Q: What does TASK give for In on Al's site near the interface of Al2O3 on As-terminated In0.5Ga0.5As(001) (located 5.1 Å into the amorphous Al$_{2}$O$_{3}$ film from interface 1, the upper As-terminated (001) In$_{0.5}$Ga$_{0.5}$As surface, bonded to 5 O atoms) (remark: one site in one model; a metastable level in HSE06; includes a wider rearrangement of the stack; not converged with the cell's size; the same calculation in HSE06 missed its lab check)?
A: The -1/-2 trap level above the In$_{0.5}$Ga$_{0.5}$As valence band edge is 0.16 eV.